First-principles data

parallel bilayer of GaSe-type AlS on GaS sliding from AbbA BccB to AbbA CaaC stacking, stacking sequence read from the bottom up, capital letters denote anions, lattice-matched by strain
functional: rev-vdW-DF2
remark: not checked against measurements; this method probably binds layers somewhat too strongly
interlayer binding energy (in AbbA CaaC stacking): 16.24 meV/Å²
sliding barrier (out of AbbA CaaC stacking): 13.17 meV per unit cell
sliding barrier per area (out of AbbA CaaC stacking): 1.184 meV/Å²
sliding barrier (out of AbbA BccB stacking): 12.66 meV per unit cell

5-layer stack of H-MoTe2 in AbA BcB CaC BcB AbA stacking, stacking listed bottom to top, anions in uppercase
functional: r2SCAN+rVV10
remark: not checked against measurements
interlayer binding energy per interface: 21.65 meV Å⁻²
Δφ (electrostatic potential in vacuum, above minus below): 0.0 mV
vertical 2D polarization (up is positive): 0.000 pC/m

WS₂ (6 layers, AbA CaC AbA CaC AbA BcB), stacking listed bottom to top, anions in uppercase
functional: optB86b-vdW
remark: not checked against measurements; this method probably binds layers somewhat too strongly
interlayer binding energy per interface: 25.13 meV Å⁻²

monolayer H-MoTe₂ on a monolayer of polar Ga₂Te₃ isostructural with α-In₂Se₃, 2×2 on √3×√3 cells, rotated by 30°, the polar layer strained to fit, the polar layer's dipole away from H-MoTe2, which lies on its sixfold side
functional: r2SCAN+rVV10
remark: not checked against measurements
interlayer binding energy: 15.96 meV Å⁻²
perpendicular distance between facing atomic planes of neighbouring layers: 3.790 Å
electrostatic potential step ΔV (upper minus lower vacuum): -0.788 V
electron transfer from the polar layer to H-MoTe2: -2.42 ×10¹² cm⁻²

AbA/BaB/AcA/BaB/AbA-stacked 5-layer MoS₂, stacking listed bottom to top, anions in uppercase
functional: rev-vdW-DF2
remark: not checked against measurements; this method probably binds layers somewhat too strongly
interlayer binding energy per interface: 22.72 meV Å⁻²

3-layer InSe slab stacked AbbA BaaB AbbA from bottom to top, stacking listed bottom to top, anions in uppercase
functional: optB86b-vdW
remark: not checked against measurements; sensitive to the choice of valence shells
interlayer binding energy per interface: 18.51 meV Å⁻²

ZrSSe(Se-Zr-S)/ZrSe₂ on sliding AbC AbC → AbC BcA, ZrSSe on top and its atoms listed from the bottom, stacking sequence read from the bottom up, capital letters denote anions, lattice-matched by strain
functional: optB86b-vdW
remark: not checked against measurements; sensitive to the choice of valence shells
Eb in AbC AbC stacking: 23.33 meV Å⁻²
energy barrier for sliding out of AbC AbC stacking: 39.15 meV per unit cell
area-normalised sliding barrier from the AbC AbC stacking: 3.241 meV Å⁻²
interlayer slip barrier from AbC BcA stacking: 2.37 meV per unit cell
peak interlayer shear stress (AbC AbC start): 575 MPa

ZrSSe-on-ZrS₂ bilayer, with the ZrSSe layer ordered Se-Zr-S upward, going from AbC AcB to AbC BaC stacking by sliding, stacking sequence read from the bottom up, capital letters denote anions, lattice-matched by strain
functional: optB86b-vdW
remark: not checked against measurements; sensitive to the choice of valence shells
interlayer binding energy per area in AbC AcB stacking: 21.22 meV Å⁻²
ΔE_slide out of the AbC AcB stacking configuration: 13.89 meV per unit cell
sliding barrier per unit area out of AbC AcB stacking: 1.184 meV Å⁻²
ΔE_slide out of the AbC BaC stacking configuration: 10.78 meV per unit cell
peak shear stress τ_max, sliding from the AbC AcB stacking: 267 MPa

AbA-BcB-CaC-stacked WSe₂/MoSe₂/WSe₂ heterotrilayer (bottom layer first), stacking sequence read from the bottom up, capital letters denote anions, lattice-matched by strain
functional: rev-vdW-DF2
remark: not checked against measurements; sensitive to the choice of valence shells
interlayer binding energy per interface: 22.54 meV Å⁻²

a 4-layer stack of GaSe in AbbA CaaC AbbA BaaB stacking, sites lettered from the bottom, anions in capitals
functional: DFT-LDA
remark: not checked against measurements; the LDA lacks long-range dispersion
interlayer binding energy per interface: 8.85 meV Å⁻²

single-layer SnS₂ stacked on polar single-layer In₂Te₃ with the α-In₂Se₃ structure, 2×2/√3×√3 interface, twist θ = 30°, polar sheet strained to commensurability, its P toward SnS₂, contact on its CN = 4 side
functional: rev-vdW-DF2
remark: not checked against measurements; rough, as the gap is nearly or fully closed; sensitive to the choice of valence shells
interlayer binding energy: 14.52 meV Å⁻²
perpendicular distance between facing atomic planes of neighbouring layers: 3.420 Å

monolayer WS₂ supported by a polar CuInP₂Se₆ monolayer, 2×2/1×1 stacking, polar layer strained to match, polarization pointing toward WS₂ on its Cu side
functional: rev-vdW-DF2
remark: not checked against measurements; sensitive to the choice of valence shells
interlayer binding energy: 18.99 meV Å⁻²
perpendicular distance between facing atomic planes of neighbouring layers: 3.300 Å

monolayer boron phosphide on a polar monolayer of α-In2Se3-type Ga2S3, 2×2 on √3×√3 cells, rotated by 30°, the polar layer strained to fit, the polar layer's dipole towards boron phosphide, which lies on its fourfold side
functional: optB86b-vdW
remark: not checked against measurements; this method probably binds layers somewhat too strongly
interlayer binding energy: 17.74 meV Å⁻²

an antiparallel bilayer of H-WTe2 on GaS sliding from AbbA BaB to AbbA CbC stacking, sites lettered from the bottom, anions in capitals, strained to a common lattice
functional: rev-vdW-DF2
remark: not checked against measurements; sensitive to the choice of valence shells
interlayer binding energy (in AbbA BaB stacking): 18.89 meV/Å²
energy barrier for sliding out of AbbA BaB stacking: 22.08 meV per unit cell
sliding barrier per area (out of AbbA BaB stacking): 2.007 meV/Å²
sliding barrier (out of AbbA CbC stacking): 7.52 meV per unit cell
peak interlayer shear stress (out of AbbA BaB stacking): 417 MPa

4-layer WSe₂ slab with the stacking sequence AbA BcB CbC BaB, stacking listed bottom to top, anions in uppercase
functional: rev-vdW-DF2
remark: not checked against measurements; sensitive to the choice of valence shells
interlayer binding energy per interface: 22.65 meV Å⁻²

antiparallel bilayer of GaSe-type AlS on HfS2 sliding from AbC AccA to AbC BaaB stacking, stacking sequence read from the bottom up, capital letters denote anions, lattice-matched by strain
functional: DFT-LDA
remark: not checked against measurements; the LDA lacks long-range dispersion
interlayer binding energy (in AbC AccA stacking): 10.44 meV/Å²

parallel bilayer of H-WTe2 on SnS2 sliding from AbC AbA to AbC BcB stacking, stacking sequence read from the bottom up, capital letters denote anions, lattice-matched by strain
functional: rev-vdW-DF2
remark: not checked against measurements; rough, as the gap is nearly or fully closed; sensitive to the choice of valence shells
interlayer binding energy (in AbC BcB stacking): 21.14 meV/Å²
sliding barrier (out of AbC BcB stacking): 26.61 meV per unit cell
sliding barrier per area (out of AbC BcB stacking): 2.376 meV/Å²
sliding barrier (out of AbC AbA stacking): 15.75 meV per unit cell
peak interlayer shear stress (out of AbC BcB stacking): 536 MPa

monolayer ZrS₂ supported by a polar CuGaP₂Se₆ monolayer, ZrS₂(√3×√3)/polar layer(1×1), interlayer twist 30°, polar layer strained to commensurability, its Cu-free face at the interface, its dipole away from the interface
functional: r2SCAN+rVV10
remark: not checked against measurements
interlayer binding energy: 16.57 meV Å⁻²
perpendicular distance between facing atomic planes of neighbouring layers: 3.150 Å
electrostatic potential step ΔV (upper minus lower vacuum): -0.445 V
sheet density of electrons donated to ZrS₂ by the polar layer: 3.06 ×10¹² cm⁻²

bilayer of GaSe-type In2SeTe (Se-In-In-Te from the bottom) sliding from AbbA BaaB to AbbA CbbC stacking, stacking listed bottom to top, anions in uppercase
functional: DFT-LDA
remark: not checked against measurements; the LDA lacks long-range dispersion
interlayer binding energy (in AbbA CbbC stacking): 11.29 meV/Å²

6-layer stack of BN in Ab Ca Bc Ca Ab Bc stacking, stacking listed bottom to top, anions in uppercase
functional: r2SCAN+rVV10
remark: not checked against measurements
interlayer binding energy per interface: 21.71 meV Å⁻²